Computed values

r2SCAN meta-GGA predicts that YTaAg2Cu8 (R3m) (+1% biaxial strain in the (0001) plane) has a mean atomic volume of 14.2 Å³ per atom.

DFT (PBEsol) gives molybdenum diphosphide (Cmc2₁) a mean atomic volume of 14.4 Å³ per atom.